## hexagonal Cl<sub>2</sub>IRb in #194
r2SCAN results
remark: without LO-TO splitting
highest optical phonon frequency at Γ: 278 1/cm